First-principles data

Formula	Case	Theory	Remark	Result
gas-phase protolysis Ru(C2H5)Cp(CO)2 + CH3CH(CH3)OH → Ru(CH3CH(CH3)O)Cp(CO)2 + C2H6	-	ωB97X-D3(BJ)	-	Ru-O distance (new bond, first product) 2.03 Å; Mayer bond order (MBO) of the newly formed Ru–O bond in the first product 0.75; Ru Hirshfeld charge (first product) 0.39 e; interatomic distance R(H-C) of the newly created bond in the second product 1.10 Å; Mayer's bond order for the new hydrogen-carbon bond in the second-listed product 0.98
gaseous Ru(dmae)	name: (2-dimethylaminoethoxo)ruthenium	ωB97X-D3(BJ)	a ground state's spin is unsure	Ru–O separation 1.904 Å; Ru–N separation 2.084 Å; N–Ru–O valence angle 87 °
gaseous RuO2	-	PBE0-D3(BJ)	-	r(Ru-O) between the central atom and the ligand 1.661 Å; IAO atomic charge at the Ru center 1.21 e; Q_Bader of the central Ru 1.55 e
the gas-phase reaction Ru(C2H5)Cp(CO)2 + SiH3OH → Ru(OSiH3)Cp(CO)2 + C2H6	second reactant: a molecular model of a lone silanol, in its smallest model; surface modeled: silica	ωB97X-D3(BJ)	-	Ru-O distance (new bond, first product) 2.05 Å; Mayer bond order (MBO) of the newly formed Ru–O bond in the first product 0.68; Ru Hirshfeld charge (first product) 0.40 e; interatomic distance R(H-C) of the newly created bond in the second product 1.10 Å; Mayer's bond order for the new hydrogen-carbon bond in the second-listed product 0.98